Computed values

r²SCAN+rVV10 predicts that SrTl (100) on top of tetragonal ZrO2 (001) (remark: this method failed a lab check: work of separation) has a work of separation of 1.07 J/m^2.

r²SCAN+rVV10 predicts that MgMoO4 (110) on top of AlAs (110) has a work of separation of 0.604 J/m^2, a shortest nearest-neighbour distance across the interface of 1.80 angstrom and an interface dipole potential of -1.76 eV.

r²SCAN+rVV10 predicts that ZnSe (110) on top of hexagonal BN (0001) has a work of separation of 0.241 J/m^2, a shortest nearest-neighbour distance across the interface of 3.37 angstrom and an interface dipole potential of 0.198 eV.

r²SCAN+rVV10 gives R-3c Al2O3(0001) on R-3m Sb2Te3(0001) a work of separation of 0.370 J/m^2, a shortest nearest-neighbour distance across the interface of 2.95 angstrom and an interface dipole potential of 0.789 eV.

r²SCAN+rVV10 predicts that Ta (110) on top of Si (110) (remark: this method failed a lab check: work of separation) has a work of separation of 4.02 J/m^2.

r²SCAN+rVV10 gives Cu(111) on MoC(10−10) (tungsten carbide structure) a work of separation of 3.70 J/m^2, a work of adhesion (lesser of the work of separation and twice the metal surface energy) of 3.70 J/m^2, an angle of contact of 5.65 degrees and an interfacial separation of 1.66 angstrom.

r²SCAN+rVV10 predicts that Se (10-10) on top of Si (100), lattice match 4 has a work of separation of 1.61 J/m^2, a shortest nearest-neighbour distance across the interface of 2.22 angstrom and an interface dipole potential of 0.468 eV.

r²SCAN+rVV10 gives Sn (110) on top of Y3Ge5 (011), lattice match 3 a work of separation of 1.30 J/m^2, a shortest nearest-neighbour distance across the interface of 2.71 angstrom and a contact potential difference Φ(Sn) − Φ(Y3Ge5) of 0.0795 eV.